Calculated properties

SevenNet-l3i5 (machine-learned potential) predicts that hexagonal Bi₂PtLa₂ (space group P6₃/mmc) (remark: without LO-TO splitting) has a highest zone-center phonon frequency of 137 cm-1. DFT-r2SCAN gives orthorhombic GaIn₄B₂P₇ (space group Imm2) (+3% biaxial strain in the (010) plane) a computed smallest direct gap of 0.597 eV. PET-OMat-S (machine-learned potential) predicts that InMgSb (space group R3m) (-2.4% biaxial strain in the (0001) plane) has a volume of 28.0 Å³/atom. DFT-r2SCAN predicts that orthorhombic GaFe₃N (space group Cmcm) (+1.5% biaxial strain in the (001) plane, other dimensions held) has a mean distance to the nearest neighbour of 2.058 Å, a shortest distance from Ga to its first shell of neighbours of 2.498 Å and a longest distance from Ga to its first shell of neighbours of 2.864 Å.